DFT results

r2SCAN on HSE06 geometries predicts that a Ca dopant on a Zr site (Ca_{Zr}) in monoclinic zirconia (space group P2₁/c, no. 14) (charge -1, spin 1/2, about C1 symmetry, nucleus: O with 2 Zr at 2.12 to 2.22 Å and 1 Ca at 2.28 Å, with the most spin) (remark: this charge is never the stable one; in a test radical the isotropic part was over 25% off the all-electron value) has a ¹⁷O hyperfine coupling (A_xx + A_yy + A_zz)/3 of -84.1 MHz and an A_dip(¹⁷O) (A∥ = A_iso + 2A_dip) of -112 MHz.
r2SCAN on HSE06 geometries predicts that Al on Si's site next to a vacancy of O in ZrSiO4 (space group I41/amd) (charge 0, spin 1/2, about Cs symmetry, nucleus: O with 1 Si at 1.63 Å and 2 Zr at 2.07 to 2.28 Å, 5.51 Å from the atom with the most spin) (remark: in a test radical the isotropic part was over 25% off the all-electron value) has a ¹⁷O hyperfine coupling (A_xx + A_yy + A_zz)/3 of -11.9 MHz and an A_dip(¹⁷O) (A∥ = A_iso + 2A_dip) of -0.96 MHz.
PBEsol on HSE06 geometries gives Fe on Ga's site next to S on O's site in beta-Ga2O3 (space group C2/m) (charge 0, spin 5/2, on the O site with 3 Ga at a mean 1.91 Å and the Ga site with 6 O at a mean 2.00 Å, about C1 symmetry, nucleus: O with 3 Ga at 1.86 to 2.10 Å and 1 Fe at 2.01 Å, 2.01 Å from the atom with the most spin) a ¹⁷O hyperfine coupling (A_xx + A_yy + A_zz)/3 of -8.65 MHz, an A_dip(¹⁷O) (A∥ = A_iso + 2A_dip) of -2.46 MHz, a ¹⁷O NQCC of -2.63 MHz and an atomic spin population (Voronoi partitioning) of 0.113 electrons.
HSE06 predicts that the Cu–In complex (Cu_{Zn}–In_{Zn}) in zincite (zinc oxide) (charge +1, spin 1/2, about C1 symmetry, nucleus: O with 1 Cu at 1.93 Å and 3 Zn at 1.98 to 1.99 Å, 1.93 Å from the atom with the most spin) has a ¹⁷O hyperfine coupling (A_xx + A_yy + A_zz)/3 of -37.1 MHz, an A_dip(¹⁷O) (A∥ = A_iso + 2A_dip) of -14.4 MHz, a ¹⁷O NQCC of -1.68 MHz, a η of 0.13, an atomic spin population (Voronoi partitioning) of 0.079 electrons and a s-projected spin magnetization within the atom's PAW sphere of 0.005 electrons.
DD-PBE0 on HSE06 geometries predicts that Ca on Hf's site next to a vacancy of O in monoclinic HfO2 (space group P21/c) (charge +1, spin 1/2, on the O site with 3 Hf at a mean 2.08 Å, about C1 symmetry, nucleus: O with 3 Hf at 2.02 to 2.15 Å, 2.93 Å from the atom with the most spin) (remark: this charge is never the stable one) has a ¹⁷O hyperfine coupling (A_xx + A_yy + A_zz)/3 of -3.34 MHz, an A_dip(¹⁷O) (A∥ = A_iso + 2A_dip) of -4.42 MHz, a ¹⁷O NQCC of -0.94 MHz and an atomic spin population (Voronoi partitioning) of 0.024 electrons.
HSE06 gives a Co dopant on an Y site (Co_{Y}) in C-type yttrium oxide (charge -2, spin 1, on the Y site with 6 O at a mean 2.28 Å, about C1 symmetry, nucleus: O with 1 Co at 2.01 Å and 3 Y at 2.23 to 2.30 Å, 2.01 Å from the atom with the most spin) a ¹⁷O hyperfine coupling (A_xx + A_yy + A_zz)/3 of -3.73 MHz, an A_dip(¹⁷O) (A∥ = A_iso + 2A_dip) of 1.20 MHz, a ¹⁷O NQCC of -1.87 MHz, a η of 0.39, an atomic spin population (Voronoi partitioning) of 0.010 electrons and a s-projected spin magnetization within the atom's PAW sphere of 0.001 electrons.
HSE06 predicts that the Al–Mg complex (Al_{Ti}–Mg_{Ti}) in rutile (titanium dioxide) (charge 0, spin 1/2, about C1 symmetry, nucleus: O with 1 O at 1.33 Å, 1 Al at 2.04 Å and 1 Ti at 2.23 Å, with the most spin) (remark: a lower, rearranged state exists) has a ¹⁷O hyperfine coupling (A_xx + A_yy + A_zz)/3 of -44.7 MHz, an A_dip(¹⁷O) (A∥ = A_iso + 2A_dip) of -85.0 MHz, a ¹⁷O NQCC of -14.2 MHz, a η of 0.88, an atomic spin population (Voronoi partitioning) of 0.481 electrons and a s-projected spin magnetization within the atom's PAW sphere of 0.009 electrons.
HSE06 predicts that a Rh dopant on a Hf site (Rh_{Hf}) in HZO (HfZrO₄) (space group Pc, no. 7) (polar orthorhombic phase, Hf and Zr in alternate (001) planes, charge +1, spin 1, about C1 symmetry, nucleus: O with 1 Rh at 1.96 Å and 2 Zr at 2.06 to 2.21 Å, 1.96 Å from the atom with the most spin) has a ¹⁷O hyperfine coupling (A_xx + A_yy + A_zz)/3 of -6.20 MHz, an A_dip(¹⁷O) (A∥ = A_iso + 2A_dip) of -4.86 MHz, a ¹⁷O NQCC of -7.52 MHz, a η of 0.50, an atomic spin population (Voronoi partitioning) of 0.041 electrons and a s-projected spin magnetization within the atom's PAW sphere of 0.002 electrons.